First-principles data

With r2SCAN, we obtain for LaGaGe (space group P3m1) a DOS(EF) of 0.17 per eV per atom. Calculations on YTiP (space group P4/nmm) with r2SCAN yield a DOS(EF) of 0.52 per eV per atom. Calculations on SrY2Ga6 (space group P6/mmm) with r2SCAN yield a DOS(EF) of 0.39 per eV per atom. Calculations on Na3Eu3GaSb4 (space group P63mc) with r2SCAN+rVV10 yield a DOS(EF) of 0.10 per eV per atom. With r2SCAN, we obtain for Sc6ZnIn5 (space group Cmmm) a DOS(EF) of 0.49 per eV per atom. Calculations on Ca2Ni3Si2 (space group Pmma) with r2SCAN yield a DOS(EF) of 0.58 per eV per atom. Calculations on La2Ni4Ga5 (space group Fmmm) with r2SCAN yield a DOS(EF) of 0.43 per eV per atom. With r2SCAN, we obtain for Sc2Pt2Ag (space group P4/mbm) a DOS(EF) of 0.64 per eV per atom.